{"formula": "NbMo3S7Se", "sg": "P3m1, trigonal", "case": "neutral S vacancy (site 3 of 7), 36-atom cell, from the pure elements", "xc": "PBE+D3(BJ)", "formation energy E_f [eV]": 3.4}
{"formula": "TaPt3S2Se6", "sg": "Pm, monoclinic", "case": "neutral Pt vacancy (next to 2 S and 4 Se), 36-atom cell, from the pure elements", "xc": "PET-MAD-S 1.6 (machine-learned potential)", "remark": "doubtful: it includes the strain energy of another functional's geometry", "formation energy E_f [eV]": 3.6}
{"formula": "Hf3Si3P8", "sg": "Imm2, orthorhombic", "case": "neutral P vacancy (site 2 of 4), 28-atom cell, from the pure elements", "xc": "PBEsol", "remark": "doubtful: it includes the strain energy of another functional's geometry", "formation energy E_f [eV]": 1.1}
{"formula": "MgPbZr2S6", "sg": "Pm, monoclinic", "case": "neutral Zr vacancy, 30-atom cell, from the pure elements", "xc": "LDA", "remark": "doubtful: it includes the strain energy of another functional's geometry", "formation energy E_f [eV]": 4.7}
{"formula": "TiV3Al2C2", "sg": "P3m1", "case": "neutral Al-on-V antisite (site 1 of 3), 32-atom cell, from the pure elements", "xc": "r2SCAN", "formation energy E_f [eV]": 1.7}
{"formula": "HfZr2TiO8", "sg": "I-4, tetragonal", "case": "neutral interstitial Zr, 24-atom cell, from the pure elements", "xc": "PBEsol", "remark": "doubtful", "formation energy E_f [eV]": 1.8}
{"formula": "Hg3SeTe2", "sg": "P3m1, trigonal", "case": "neutral Te vacancy (site 1 of 2), 24-atom cell, from the pure elements", "xc": "LDA", "remark": "doubtful: it includes the strain energy of another functional's geometry", "formation energy E_f [eV]": 2.3}
{"formula": "YCI", "case": "neutral Y on the I site in a sheet, 24-atom cell, from the pure elements", "xc": "r2SCAN", "remark": "doubtful: it includes the strain energy of another functional's geometry", "formation energy E_f [eV]": 4.8}
{"formula": "TaNb2N3", "sg": "P-6m2", "case": "neutral Nb-on-Ta antisite, 24-atom cell, from the pure elements", "xc": "PBE", "formation energy E_f [eV]": 0.0}
{"formula": "TaWMoP3", "sg": "P3m1, trigonal", "case": "neutral interstitial Ta, 24-atom cell, from the pure elements", "xc": "PET-OMat-S (machine-learned potential)", "formation energy E_f [eV]": 6.4}
{"formula": "fcc Hf", "case": "neutral interstitial Hf, 27-atom cell, from the pure elements", "xc": "PET-OMat-S (machine-learned potential)", "formation energy E_f [eV]": 3.9}
{"formula": "InGaAl2O6", "sg": "R3, rhombohedral", "case": "neutral In vacancy, 40-atom cell, from the pure elements", "xc": "PBE", "formation energy E_f [eV]": 7.5}
{"formula": "Hf2TiSe6", "sg": "C2/m, monoclinic", "case": "neutral Se vacancy (next to 1 Hf and 2 Ti), 27-atom cell, from the pure elements", "xc": "SevenNet-0 (machine-learned potential)", "remark": "doubtful: it includes the strain energy of another functional's geometry", "formation energy E_f [eV]": 1.8}
{"formula": "Co7Al9", "sg": "Pm-3m, cubic", "case": "neutral Co vacancy (site 2 of 3), 32-atom cell, Co-rich", "xc": "SevenNet-l3i5 (machine-learned potential)", "formation energy E_f [eV]": 1.1}
{"formula": "Ti2Si3C5", "sg": "R3m, rhombohedral", "case": "neutral Si vacancy (site 3 of 3), 40-atom cell, from the pure elements", "xc": "PBEsol", "remark": "doubtful: the cell, or its vacuum, may be too small for this result", "formation energy E_f [eV]": 5.5}
{"formula": "MgAl2", "sg": "Fd-3m", "case": "neutral Al-on-Mg antisite, 48-atom cell, Mg-rich", "xc": "MACE-MPA-0 (machine-learned potential)", "formation energy E_f [eV]": 0.6}
{"formula": "Ti6AlTlN2", "sg": "Fm-3m, cubic", "case": "neutral Al vacancy, 40-atom cell, from the pure elements", "xc": "optB86b-vdW", "remark": "doubtful: it includes the strain energy of another functional's geometry", "formation energy E_f [eV]": 2.8}
{"formula": "InGa2AlAs4", "sg": "R3m, rhombohedral", "case": "neutral interstitial Ga, 32-atom cell, from the pure elements", "xc": "PBE", "remark": "doubtful", "formation energy E_f [eV]": 2.2}
{"formula": "ZnGeP2", "sg": "P-4m2", "case": "neutral Ge vacancy, 32-atom cell, from the pure elements", "xc": "PBE", "remark": "doubtful: it includes the strain energy of another functional's geometry", "formation energy E_f [eV]": 3.6}
{"formula": "Cr2S3", "sg": "R-3, rhombohedral", "case": "neutral Cr vacancy (site 2 of 3), 30-atom cell, Cr-rich", "xc": "PET-OMat-S (machine-learned potential)", "formation energy E_f [eV]": 1.9}
{"formula": "GaAlP2", "sg": "P-4m2", "case": "neutral P vacancy, 32-atom cell, from the pure elements", "xc": "MACE-MPA-0 (machine-learned potential)", "formation energy E_f [eV]": 3.0}
{"formula": "Hf8N5", "sg": "P-4m2, tetragonal", "case": "neutral Hf vacancy (site 2 of 4), 26-atom cell, Hf-rich", "xc": "r2SCAN", "formation energy E_f [eV]": 2.7}
{"formula": "HfTiSiGe", "sg": "P1", "case": "neutral Hf vacancy (next to 3 Ge and 4 Si), 32-atom cell, from the pure elements", "xc": "PBEsol", "formation energy E_f [eV]": 2.8}
{"formula": "Mg2GaAl3O8", "sg": "Cm, monoclinic", "case": "neutral O vacancy (site 2 of 8), 28-atom cell, from the pure elements", "xc": "PBEsol", "formation energy E_f [eV]": 6.8}